| Formula | Symmetry | Theory | Result |
|---|---|---|---|
| CoO₇SeW | P2₁ | r2SCAN+U+rVV10 | theoretical density 5.29 g cm⁻³; energy above the convex hull of competing phases 116 meV per atom |
| FeMnSe₃Sn | Cmcm | r2SCAN+rVV10 | theoretical density 5.98 g cm⁻³; energy above the convex hull of competing phases 121 meV per atom; cohesive energy 3.80 eV/atom; density of states at the Fermi energy 0.10 per eV per atom |